DFT results

Formula & Functional & Remark & Formation energy relative to CH₄(g), H₂O(g) and H₂(g) [eV] \\
\hline
cyclic surface species [C(C(C)(CH₂))CCHC(CH₃)(O)CHCH] on Ru(10-11) & RPBE//rev-vdW-DF2 & the same calculation in rev-vdW-DF2 missed its lab check & 12.39 \\